Formula  Case  Functional  Remark  Result
amorphous Ga-Zn-O with Ga:Zn = 5:1  Ga atom (bonded to 5 O; 3.16 Å from the defect) at interstitial H (charge -1; as H on metal; nearest metals Ga at 1.6 Å, Ga at 2.7 Å, Ga at 3.2 Å, Ga at 3.2 Å and Zn at 3.4 Å)  r2SCAN meta-GGA  such values missed their lab check; a learned potential made the glass; usually not the lowest form at this charge; includes a lasting rearrangement of the glass  quadrupole coupling C_Q of ⁷¹Ga -15.5 MHz; field-gradient asymmetry η 0.78
amorphous In-Ga-O with In:Ga = 1:5  Ga atom (bonded to 5 O; 2.59 Å from the defect) at interstitial H (charge +1; as a hydroxyl; nearest metals Ga at 2.5 Å, In at 2.6 Å, Ga at 2.6 Å, In at 2.6 Å and Ga at 2.7 Å)  HSE06 on r²SCAN geometries  such values missed their lab check; a learned potential made the glass  quadrupole coupling C_Q of ⁷¹Ga 9.7 MHz
amorphous Ga-Zn-O with Ga:Zn = 2:1  Ga atom (bonded to 5 O at 1.88 to 2.03 Å), no defects, quench #3  LAK on r²SCAN geometries  such values missed their lab check; a learned potential made the glass; the sign means little, as η is near 1  quadrupole coupling C_Q of ⁷¹Ga -13.7 MHz